Computed values

With SOGGA, we obtain for a SrTcO3(100) slab (C2/m) (t_film = 18.2 Å) a calculated minimum direct band gap of 0.308 eV.